Computed values

At the HSE06 level, carbon replacing oxygen neighboring titanium replacing hafnium in monoclinic hafnium oxide (space group P2$_1$/c, #14) (charge -1, spin 1/2, on the O site with 4 Hf at a mean 2.20 Å, about C1 symmetry, nucleus: O with 3 Hf at 2.11 to 2.18 Å and 1 Ti at 2.31 Å, 2.55 Å from the atom with the most spin) (remark: this charge is never the stable one) shows a ¹⁷O HFC principal value A$_{ii}$ (lowest in magnitude) of -17.8 MHz, a ¹⁷O HFC principal value A$_{ii}$ (second largest in magnitude) of -18.4 MHz, a ¹⁷O principal hyperfine coupling constant (largest in magnitude) of -48.6 MHz and a core-polarization contribution to the ¹⁷O isotropic hyperfine coupling constant of 8.03 MHz.